Calculated properties

HSE06 + SOC run on junction between ZnMgSe (75% Zn) and InGaP (31.25% In), coherently strained to (110)-oriented Ge finished: VBO (Zn0.75Mg0.25Se − In0.3125Ga0.6875P) = -0.676 eV, calculated E_g(Zn0.75Mg0.25Se) = 2.55 eV, calculated E_g(In0.3125Ga0.6875P) = 1.93 eV
HSE06 + SOC run on junction between GaN and In0.125Al0.8125Ga0.0625N, coherently strained to (0001)-oriented GaN (remark: this method failed a lab check: barrier for holes) finished: VBO (GaN − In0.125Al0.8125Ga0.0625N) = 0.434 eV